1. CuWN2 (P63/mmc, No. 194): PET-OMat-S (machine-learned potential) formation enthalpy 0.06 eV atom⁻¹
2. TaIr (P4/mmm): PET-OMat-S (machine-learned potential) formation enthalpy -0.59 eV atom⁻¹
3. HfMoCN (P3m1): DFT (PBE) formation enthalpy -0.70 eV atom⁻¹
4. zinc-blende CdTe (F-43m, No. 216): DFT (PBE) formation enthalpy -0.46 eV atom⁻¹; vs expt.: formation enthalpy = -100 kJ/mol (β)
5. V3NbC4 (P4/mmm, No. 123): MACE-MPA-0 (machine-learned potential) formation enthalpy -0.41 eV atom⁻¹
6. VWSe4 (P-6m2, No. 187): DFT-LDA (remark: doubtful: it includes the strain energy of another functional's geometry) formation enthalpy -0.66 eV atom⁻¹
7. VPt2Si3 (Pmc21, No. 26): TPSS (remark: doubtful: it includes the strain energy of another functional's geometry) formation enthalpy -0.62 eV atom⁻¹
8. Al2Ge2O5 (P-3m1): SevenNet-0 (machine-learned potential) (remark: doubtful: it includes the strain energy of another functional's geometry) formation enthalpy -1.72 eV atom⁻¹